DFT results

Crystal, Space group, Functional, Hole mass (harmonic mean over directions) [m_e]
GaB3N2P2, Imm2, rev-vdW-DF2, 1.370
BeZnSi2P4, I-4, DFT-r2SCAN, 0.318